Al4Ge3Sb4SiO24 [Cmm2] by r²SCAN+rVV10 -> G 145 GPa, tensile modulus 363 GPa
BaSnO [P4/nmm] by r²SCAN+rVV10 -> G 17 GPa, tensile modulus 46 GPa